Simulation summary

Formula & Symmetry & System & Method & Remark & Ionisation energy [eV] \\
\hline
(100) CdLi2SiS4 surface & I-4, no. 82 & 14.0 Å slab & LDA & - & 5.9 \\
HfLi2Br6 & P-31m, no. 162 & 2D slab, 1 ML & r2SCAN+rVV10 & - & 7.6 \\
(010) HgCdSe2 surface & Cm, no. 8 & 10.8 Å slab & rev-vdW-DF2 & - & 5.5 \\
SnCu2Cl6 & R3, no. 146 & 2D slab, 2-layer & HSE06+D3 & doubtful & 7.0 \\
CoCuK2H6 & - & thin film exposing the (11-20) face, ~11 Å thick, indexed on the ordered crystal's axes & PBEsol & - & 3.1 \\
(010) Sn2Ge3S2Se3 surface & Cm, no. 8 & 5.9 Å slab & PBEsol & - & 4.6 \\
(010) Cd2Cs2OSe2 surface & C2/m, no. 12 & 4.3 Å slab & EV93 & - & 2.6 \\
(001) NbVO4 surface & I41/a, no. 88 & 10.1 Å slab & r²SCAN & - & 4.9 \\